DFT results

compound & space group & case & method & remark & result \\
\hline
AcO4N & P-62c, no. 190 & - & HSE06 hybrid DFT & - & calculated band gap 2.74 eV \\
PtSr4BO3N(011) & Imm2, no. 44 & - & r2SCAN+rVV10 & - & surface energy 0.76 J/m2 \\
Nb5Li6SbF36 & P3, no. 143 & - & r2SCAN+rVV10 & - & magnetic moment 0.00 μB/atom \\
Zr3AlC & Pm-3m & - & r2SCAN meta-GGA & - & density 5.63 g/cm³; energy above competing phases 79 meV/atom; cohesive energy 6.26 eV/atom; states at Fermi level 0.41 per eV per atom \\
AuAg7Si2O8 & P1, no. 1 & - & r2SCAN meta-GGA & - & volume 14.6 Å³/atom \\
CsBe11Hf12VTe12 & Cm & - & r2SCAN+rVV10 & - & largest atomic moment 1.31 μB; magnetisation 0.00 T; size of the spin polarisation at Fermi level 0.00 %; lead of parallel spins over the best other order -71 meV per magnetic atom \\
Ga3ScBi4Ba8O24 & I4/mmm, no. 139 & - & r2SCAN meta-GGA & - & density 7.57 g/cm³; energy above competing phases 4 meV/atom; cohesive energy 4.95 eV/atom \\
PbScIn5Hf(BO3)8 & R3 & (0001) surface & r2SCAN meta-GGA & may be polar & surface energy 1.01 J/m2 \\
TaAgF8 & P-1, no. 2 & - & r2SCAN+rVV10 & - & density 4.34 g/cm³; energy above competing phases 42 meV/atom; cohesive energy 4.38 eV/atom \\
Eu3ClF6 & P63/m & - & r2SCAN meta-GGA & - & density 6.13 g/cm³; energy above competing phases -23 meV/atom; cohesive energy 5.35 eV/atom; states at Fermi level 1.51 per eV per atom \\
SnCuKTe2(100) & Pnma, no. 62 & - & r2SCAN+rVV10 & - & ionization potential 3.20 eV \\
Sn3Al2Ir3Ru3Ta5Li2(11-1) & C2, no. 5 & - & r2SCAN meta-GGA & may be polar & surface energy 2.17 J/m2 \\
TaSeBr & C2/m, no. 12 & - & isotropic Eliashberg theory in PBEsol & - & superconducting temperature by isotropic Eliashberg theory 1.7 K \\
La12Ni8O27 & Cm & - & r2SCAN+U & - & density 6.93 g/cm³; energy above competing phases 25 meV/atom \\
WTiC2 & R3m, no. 160 & - & DFT (PBEsol) & - & magnetic moment 0.00 μB/atom \\
Rb3Ba10Cu2Nb15O50 & P2/m & - & r2SCAN meta-GGA & - & bulk modulus 81 GPa \\
ordered Ge0.5Si0.5S2 & I-4, no. 82 & H_i & the study of a defect in DD-RSH-CAM (with r2SCAN's lattice and size correction) & - & defect's donor level by DD-RSH-CAM, below the conduction-band bottom 1.64 eV; defect's acceptor level by DD-RSH-CAM, above the valence-band top 2.93 eV; defect's deepest level by DD-RSH-CAM, from the nearer band edge 1.64 eV; formation energy of interstitial H⁺ at the valence-band top, from H2 gas, by DD-RSH-CAM -0.97 eV \\
Pd4LaBaGeSi3(113) & P4/mmm, no. 123 & - & r2SCAN meta-GGA & - & surface energy 0.94 J/m2 \\
SnPBr & P4_1, no. 76 & - & HSE06 hybrid DFT & - & calculated least direct gap 1.41 eV \\
PbPdSi & P2_13, no. 198 & - & r2SCAN meta-GGA & - & magnetic moment 0.00 μB/atom \\
AgPO3 & C2/c, no. 15 & - & r2SCAN meta-GGA & - & calculated least direct gap 2.66 eV; calculated band gap with spin-orbit coupling 2.35 eV \\
In2MgGeN4(112) & I-42m, no. 121 & - & r2SCAN meta-GGA & may be polar & surface energy 2.14 J/m2 \\
SbAsO4 & P21/m & - & r2SCAN meta-GGA & - & magnetic moment 0.00 μB/atom \\
ZnFe5(110) & P4/mmm, no. 123 & - & r2SCAN meta-GGA & - & work function 4.79 eV \\